EAM (force field) gives Pt6AuCu5 in #71 a lowest zone-centre optic mode frequency (negative when imaginary) of 60.72 cm^-1.
MACE-MPA-0 (machine-learned potential) gives D022 MoNi3 a lowest zone-centre optic mode frequency (negative when imaginary) of 164.3 cm^-1.
GGA-PBEsol predicts that Ca2AlNbO6 in #14 has a lowest zone-centre optic mode frequency (negative when imaginary) of 121.8 cm^-1.
PET-OMAD-S (machine-learned potential) gives Pt3SSe3Te2 in #8 a lowest zone-centre optic mode frequency (negative when imaginary) of 59.63 cm^-1.
MACE-MPA-0 (machine-learned potential) gives Mg2Ir2Si in #127 a lowest zone-centre optic mode frequency (negative when imaginary) of -32.81 cm^-1.
PET-MAD-S 1.6 (machine-learned potential) predicts that Y2ZnIn in P4/mmm has a lowest zone-centre optic mode frequency (negative when imaginary) of 96.68 cm^-1.
MACE-MPA-0 (machine-learned potential) predicts that MgCu4P2 in P42/mnm has a lowest zone-centre optic mode frequency (negative when imaginary) of 53.75 cm^-1.
PET-OMat-S (machine-learned potential) predicts that ZrNb3CN3 in P3m1 has a lowest zone-centre optic mode frequency (negative when imaginary) of 109.6 cm^-1.
GGA-PBEsol gives FeRh4Si2 in #166 a lowest zone-centre optic mode frequency (negative when imaginary) of 144.0 cm^-1.
PET-OMat-S (machine-learned potential) gives HfIrSn in #216 a lowest zone-centre optic mode frequency (negative when imaginary) of 121.1 cm^-1.
SevenNet-0+D3(BJ) (machine-learned potential) gives Bi2OSF2 in #26 a lowest zone-centre optic mode frequency (negative when imaginary) of 25.49 cm^-1.
GGA-PBEsol gives NbRhCoGa in F-43m a lowest zone-centre optic mode frequency (negative when imaginary) of 165.2 cm^-1.
PET-MAD-S 1.6 (machine-learned potential) predicts that Ta2MoGa in P4/mmm has a lowest zone-centre optic mode frequency (negative when imaginary) of 86.86 cm^-1.
EAM (force field) gives Ti3W3Al2 in R32 a lowest zone-centre optic mode frequency (negative when imaginary) of 106.2 cm^-1.
PET-OMat-S (machine-learned potential) gives Pd3Au2AgSn6 in C2/m a lowest zone-centre optic mode frequency (negative when imaginary) of 36.75 cm^-1.
PET-OMat-S (machine-learned potential) gives Ti2Ir3Sn2 in #160 a lowest zone-centre optic mode frequency (negative when imaginary) of 72.91 cm^-1.
PET-OMat-S (machine-learned potential) gives Ta2RuCoSi2 in #166 a lowest zone-centre optic mode frequency (negative when imaginary) of 128.1 cm^-1.
MACE-MPA-0 (machine-learned potential) gives Sc3NO3 in #11 a lowest zone-centre optic mode frequency (negative when imaginary) of 106.7 cm^-1.
PET-MAD-S 1.6 (machine-learned potential) gives WTiSi2C4 in #156 a lowest zone-centre optic mode frequency (negative when imaginary) of 97.34 cm^-1.
PET-OMat-S+D3(BJ) (machine-learned potential) gives ordered ZrS1.5Se0.5 in #12 a lowest zone-centre optic mode frequency (negative when imaginary) of 47.99 cm^-1.
GGA-PBEsol predicts that CrFeCoGa in #216 has a lowest zone-centre optic mode frequency (negative when imaginary) of 222.9 cm^-1.
GGA-PBEsol predicts that CrPtNi3 in #12 has a lowest zone-centre optic mode frequency (negative when imaginary) of 96.32 cm^-1.
GGA-PBEsol predicts that Ba3Ag5 in #63 has a lowest zone-centre optic mode frequency (negative when imaginary) of 25.67 cm^-1.
PET-OMat-S (machine-learned potential) predicts that KLi2AcBi2 in #164 has a lowest zone-centre optic mode frequency (negative when imaginary) of 57.95 cm^-1.
GGA-PBEsol gives InSiO3 in #162 a lowest zone-centre optic mode frequency (negative when imaginary) of 129.2 cm^-1.
EAM (force field) predicts that Pd4Au in #71 has a lowest zone-centre optic mode frequency (negative when imaginary) of 59.19 cm^-1.
GGA-PBEsol gives ZrTi3C2S2 in #156 a lowest zone-centre optic mode frequency (negative when imaginary) of 137.8 cm^-1.
SevenNet-l3i5 (machine-learned potential) predicts that ZrNbMn2 in #225 has a lowest zone-centre optic mode frequency (negative when imaginary) of 103.0 cm^-1.
GGA-PBEsol gives CaP4 in #14 a lowest zone-centre optic mode frequency (negative when imaginary) of 71.57 cm^-1.
GGA-PBEsol predicts that YCu3Ga2 in #194 has a lowest zone-centre optic mode frequency (negative when imaginary) of 50.84 cm^-1.
GGA-PBEsol predicts that BaSrPt in #156 has a lowest zone-centre optic mode frequency (negative when imaginary) of 75.55 cm^-1.
GGA-PBEsol predicts that Ni2Sn in #194 has a lowest zone-centre optic mode frequency (negative when imaginary) of 53.16 cm^-1.